Task: estimate the PBEsol result for the band of the O-H stretch of OH bonded to Si (one mode per cell) at the reacting site after the step O-H* + Hf(NMe2)4 → O-Hf(NMe2)3* + HNMe2 on Si$_{0.5}$Ge$_{0.5}$(100) with every dimer's Si capped by OH and its Ge by H, the OH groups on alternate sides of the row (supercell cross-section 1.2 nm²) (remark: not checked against measurements; one random arrangement of the alloy; the product may have lower forms).
Answer: infrared intensity (per cell, field normal to the surface) 36 km/mol

Task: estimate the RPBE//r²SCAN+rVV10 result for the reaction Si(OCH3)3* + CH3OH(g) → Si(OCH3)4* + H* (on O) at a top Si atom (originally bonded to 4 O) on amorphous SiO$_2$ with a free OH coverage of 1.4 per nm² (1.45 nm^2 surface supercell) (remark: not checked against measurements; a state may be metastable; another Si also takes a fifth neighbour, which the equation doesn't show; one patch of a glass that a learned potential made; the site is in a strained three-membered ring; the surface is metastable, as it has a lower form).
Answer: reaction energy of the ligand's uptake 0.14 eV

Task: estimate the r²SCAN ΔSCF on r²SCAN+rVV10 geometries result for a surface O atom (bonded to H, and to Si of the adsorbate; donating an H bond to O; 0.2 Å above the adsorbate-free surface's top heavy atom) beside reacted SiH2Cl2 (split into Cl2H2OSi (with OH from the slab, with no bond to the surface) and H (on Ge)) on Ge(100)-(2×1), with one OH and one H on each dimer, and every OH on the same side of the row (coverage 0.78 per nm²) (remark: its lab check passed, but had no case like this; other products may be lower).
Answer: core-level O 1s binding energy (from the vacuum level of the adsorbate-free surface, calibrated to one measured line) 536.89 eV

Q: What does r²SCAN on r²SCAN+rVV10 geometries give for an O atom (in C6H5CoO; bonded to C) of the adsorbed product of the step CoCp(CO)2 → Co(C5H5)(CO)* + CO* on bare Cu(110) slab (adsorption density 0.93 nm⁻²) (remark: the product may have lower forms)?
A: The Bader charge of O (ground state) is -1.14 e, the Bader charge of O (with the core hole, counting its charge) is -0.75 e and the adsorbate's gain of Bader electrons with the core hole (which overstates the charge transfer) is 0.82.